Calculated properties

[a mean-field microkinetic model on RPBE//rev-vdW-DF2 (worse than guessing on published processes)] thermal ALD of Cu on Cu(111) from [Cu(Me-amd)]2, then chd, doses: 10 Pa for 2 s then 100 Pa for 10 s, with 5 s purges, Me-amd: N,N'-dimethylacetamidinate, chd: 1,3-cyclohexadiene (remark: this model missed its lab check; the precursor already loosens a ligand as it lands; the model has no sink for the precursor's carbon, so any that stays limits growth; no growth of Cu; that may be false, as this functional puts deposition too far uphill): net Cu growth per cycle (100 °C) = 0.00 atoms/nm², net Cu growth per cycle (200 °C) = 0.00 atoms/nm², net Cu growth per cycle (300 °C) = 0.00 atoms/nm², net Cu growth per cycle (400 °C) = 0.12 atoms/nm²